Simulation summary

| formula | symmetry | system | theory | remark | result |
|---|---|---|---|---|---|
| Hg2CdS2Se | R3m | -2.25% biaxial strain in the (0001) plane | r2SCAN+D4 | - | ΔE vs. the undeformed cell 7.873 meV atom⁻¹; mean in-plane stress σ_∥ (positive = tensile) -2.019 GPa |
| Al7Co2Mn2 | C2/m | +2% biaxial strain in the (001) plane, other dimensions held | MACE-MPA-0 (machine-learned potential) | - | ΔE vs. the undeformed cell 8.712 meV atom⁻¹; mean in-plane stress σ_∥ (positive = tensile) 4.909 GPa |
| RbCeS2 | R-3m | +4.5% shear strain between [11-20] and [0001] | PET-OMat-S (machine-learned potential) | - | ΔE vs. the undeformed cell 3.590 meV atom⁻¹; stress in shear 0.859 GPa |
| SbSe2 | C2/m | +1% biaxial strain in the (001) plane | r2SCAN+D3(BJ) | - | ΔE vs. the undeformed cell 0.825 meV atom⁻¹; mean in-plane stress σ_∥ (positive = tensile) 0.500 GPa |
| Al3Ga4SbAs6 | R3m | +0.75% shear strain between [11-20] and [0001] | r2SCAN | - | ΔE vs. the undeformed cell 0.157 meV atom⁻¹; stress in shear 0.285 GPa |
| tetragonal InAgSe2 | - | -0.5% biaxial strain in the (110) plane | r2SCAN | - | ΔE vs. the undeformed cell 0.333 meV atom⁻¹; mean in-plane stress σ_∥ (positive = tensile) -0.354 GPa |
| ordered PbS0.2Se0.8 | C2/m | -1% biaxial strain in the (001) plane | GFN1-xTB (tight binding) | - | ΔE vs. the undeformed cell 2.183 meV atom⁻¹; mean in-plane stress σ_∥ (positive = tensile) -1.417 GPa |
| RuTiSi | Pnma | +2% uniaxial strain along [010], other dimensions held | r2SCAN+D3(BJ) | - | ΔE vs. the undeformed cell 5.735 meV atom⁻¹; axial stress under uniaxial loading (tensile positive) 6.149 GPa |
| BaKP | F-43m | +2.4% biaxial strain in the (110) plane, other dimensions held | LDA | - | ΔE vs. the undeformed cell 8.581 meV atom⁻¹; mean in-plane stress σ_∥ (positive = tensile) 1.597 GPa |
| AuPtO2 | P2/m | -3% uniaxial strain along [001], other dimensions held | SevenNet-0 (machine-learned potential) | - | ΔE vs. the undeformed cell 5.849 meV atom⁻¹; axial stress under uniaxial loading (tensile positive) -4.246 GPa |
| Pd4TiSc3 | I4/mmm | -1% biaxial strain in the (001) plane | PET-MAD-S 1.6 (machine-learned potential) | - | ΔE vs. the undeformed cell 1.235 meV atom⁻¹; mean in-plane stress σ_∥ (positive = tensile) -1.122 GPa |
| Sb2Se2Te | R-3m | +1% uniaxial strain along [11-20] | rVV10 | - | ΔE vs. the undeformed cell 0.495 meV atom⁻¹; axial stress under uniaxial loading (tensile positive) 0.524 GPa |
| CoLaGe | P4/nmm | -2.25% biaxial strain in the (001) plane | rVV10 | doubtful | ΔE vs. the undeformed cell 8.670 meV atom⁻¹ |
| NbP2 | C2/m | +1% biaxial strain in the (001) plane | PET-MAD-S 1.6+D3(BJ) (machine-learned potential) | - | ΔE vs. the undeformed cell 2.486 meV atom⁻¹; mean in-plane stress σ_∥ (positive = tensile) 2.512 GPa |
| ordered In0.5Ga0.25Al0.25P | R3m | +0.8% biaxial strain in the (0001) plane | PET-OMAD-S (machine-learned potential) | - | ΔE vs. the undeformed cell 1.329 meV atom⁻¹; mean in-plane stress σ_∥ (positive = tensile) 1.153 GPa |
| ordered Sn0.8Ge0.2Te | I4 | +3% biaxial strain in the (001) plane, other dimensions held | PET-OMAD-S (machine-learned potential) | - | ΔE vs. the undeformed cell 19.21 meV atom⁻¹; mean in-plane stress σ_∥ (positive = tensile) 3.182 GPa |